Calculated properties

- initially bare tetragonal SrTiO3(001), TiO2-ended, after replacing 7.4 O per nm² by S, A = 1.21 nm² per surface cell: r2SCAN+rVV10 (remark: a rebuilt layer, which a real surface needn't reach; from a provisional projection) mean ICOHP in the unmodified structure for the back bonds to O that remain intact when surface Ti binds 3 added S and is lifted -5.66 eV, average ICOHP(Ti–O) after modification over the back bonds that remain intact for a lifted surface Ti bound to 3 added S -5.96 eV